Simulation summary

Q: What does OFR2 give for neutral carbon on the nitrogen site in tetragonal HgFeC4N4S4 in No. 82 (supercell of 28 atoms)?
A: The DOS near E_F (about ±0.4 eV) is 0.182 states/eV per atom, the spin polarization P close to the Fermi level is -96.38 %, the cell spin magnetic moment is 8.999 Bohr magnetons and the largest on-site spin moment is 3.513 Bohr magnetons.

Q: What does DFT (PBEsol) give for rhombohedral barium lead scandium oxide BaPb2Sc4O9 in No. 166?
A: The volume per atom is 14 Å3/atom.

Task: estimate the r2SCAN+D3(BJ) result for a neutral Al interstitial in AgAl6 in R-3m (28-atom cell).
Answer: DOS near E_F (about ±0.4 eV) 0.315 states/eV per atom

Task: estimate the DFT (PBEsol) result for the (100) surface of Pd2In3 in P4/mbm (10.9 Å film).
Answer: DOS near E_F (about ±0.2 eV) 0.436 states/eV per atom

Task: estimate the SCAN result for the rhombohedral Mg2SeTe (11-20) surface in No. 166 (thickness t = 8.0 Å).
Answer: electron affinity 3.6 eV

Q: What does r2SCAN meta-GGA give for V6IrGe in Pm-3?
A: The lattice parameter a is 4.748 angstrom.

Q: What does r2SCAN meta-GGA give for calcium on the yttrium site (next to 3 As and 3 Bi) in triclinic Y6As2SbBi3 in No. 2 (1 of 18 replaced)?
A: The DOS near E_F (about ±0.4 eV) is 0.165 states/eV per atom.

Task: estimate the PET-OMat-S (machine-learned potential) result for germanium on the phosphorus site (8-fold site) in tetragonal cesium zinc phosphide CsZn4P3 in No. 123 (1 of 12 replaced).
Answer: substitution energy E_sub 1.1 eV

Q: What does LAK give for Ti5As2S in Pbam?
A: The DOS near E_F (about ±0.4 eV) is 0.647 states/eV per atom.

Q: What does DFT-LDA give for neutral cobalt on the sulfur site in rhombohedral CoTeS2 in No. 166 (28-atom supercell, referenced to the pure elements) (remark: doubtful: it includes the strain energy of another functional's geometry)?
A: The formation enthalpy is 2.2 eV.

Q: What does DFT (PBEsol) give for tetragonal vanadium platinum silicide V2PtSi2 in No. 127?
A: The volume per atom is 13 Å3/atom.

Q: What does r2SCAN meta-GGA give for Cs2TaBrCl3I2 in Fmm2 (remark: doubtful: a missing or small moment may come from starting with too little spin, or none)?
A: The DOS near E_F (about ±0.4 eV) is 0.738 states/eV per atom.

Task: estimate the DFT (PBEsol) result for the (010) surface of orthorhombic MnPt6Zn5 intermetallic in No. 65 (thickness t = 6.0 Å) (remark: not the ground state).
Answer: mean nearest-neighbour (NN) spacing 2.613 angstrom, distance between the top and bottom atomic planes of the slab 4.202 angstrom and smallest interatomic separation 2.562 angstrom

Task: estimate the rVV10 result for rhombohedral hafnium titanium telluride Hf2TiTe6 in No. 148 (remark: without LO-TO splitting).
Answer: highest Γ-point phonon frequency 203 cm-1

Q: What does DFT-LDA give for the (010) surface of monoclinic SrCu2In5 intermetallic in No. 12 (thickness t = 7.8 Å)?
A: The calculated electronic band gap is 0.0 eV.

Task: estimate the SevenNet-0+D3(BJ) (machine-learned potential) result for monoclinic MgZnGeO4 in No. 8.
Answer: volume per atom 12 Å3/atom

Task: estimate the DFT (PBEsol) result for antimony on the tin site in orthorhombic GeSiCSn in No. 26 (1 of 8 replaced).
Answer: DOS near E_F (about ±0.4 eV) 0.138 states/eV per atom

Q: What does PET-OMAD-S (machine-learned potential) give for the tetragonal indium gallium aluminum phosphide InGa2Al2P5 (100) surface in No. 119 (thickness t = 5.9 Å)?
A: The E_surf is 0.9 J/m2.

Q: What does BLYP give for the cubic cesium manganese bromide Cs2MnBr6 (110) surface in No. 225 (thickness t = 11.2 Å)?
A: The electron affinity is 5.0 eV.

Task: estimate the DFT-LDA result for a neutral Cd-on-Zn antisite (site 3 of 5) in Mg2CdZn5O8 in P3m1 (64-atom cell).
Answer: calculated widest gap in the density of states around E_F 0.224 eV and calculated ε(lowest unoccupied) − ε(highest occupied) 0.224 eV

Task: estimate the HSE06 hybrid DFT result for phosphorus on the antimony site in cubic rubidium potassium sodium antimonide RbKNaSb in No. 216 (1 of 8 replaced) (remark: doubtful: it includes the strain energy of another functional's geometry).
Answer: substitution energy E_sub 1.1 eV

Q: What does r2SCAN meta-GGA give for a neutral missing germanium atom (site 1 of 5) in monoclinic zirconium aluminum germanide Zr4AlGe7 in No. 5 (supercell of 48 atoms)?
A: The DOS near E_F (about ±0.4 eV) is 0.281 states/eV per atom.

Q: What does LAK give for the neutral strontium self-interstitial in tetragonal strontium chromium fluoride SrCrF4 in No. 140 (24-atom supercell, referenced to the pure elements) (remark: doubtful: it includes the strain energy of another functional's geometry)?
A: The formation enthalpy is 1.8 eV.

Task: estimate the vdW-DF-C09 result for the (11-20) surface of rhombohedral Ba2MgAu intermetallic in No. 160 (thickness t = 4.7 Å).
Answer: work function 1.5 eV